C on Si's site near the interface of SiO2 on 4H-SiC(1-100), 0.3 Å into the 4H-SiC from interface 2, at a site bonded to 3 C + 1 O | HSE06 (remark: one site in one model; a metastable level; includes a wider rearrangement of the stack; this method missed its lab check) | (+2/+1) charge transition level above the VBM of 4H-SiC: 0.95 eV | +2/+1 transition level below the CBM of 4H-SiC: 2.19 eV | ε(+2/+1) − E_VBM, a-SiO₂: 3.44 eV | E_CBM(a-SiO₂) − ε(+2/+1): 4.03 eV